{"formula": "Ti at the Ir/TiN coincidence interface (Ir(111) ∥ TiN(111), Ti-terminated)", "case": "minimum-energy site, areal solute density 1/1.02 nm⁻², commensurate 16:13 surface cells, θ = 13.9°, ε(TiN) = 0.8%, 0.8%", "xc": "r2SCAN", "remark": "an idealized interface, with no sites tried inside the TiN", "closest Ti-Ir separation at the solute atom [Å]": 2.69, "net atomic charge of the Ti solute (Bader) [e]": 1.61, "on-site moment of the Ti solute by Hirshfeld population analysis [μ_B]": 0.00, "Voronoi atomic volume of segregated Ti [Å³]": 14.2}